crystal	space group	system	theory	remark	hole effective mass (harmonic mean over directions) [m0]
tetragonal NbOCl3	P-421m, no. 113	uniaxial ε_[100] = +3.6%, ε⊥ = 0	r2SCAN+D3(BJ)	doubtful	3.251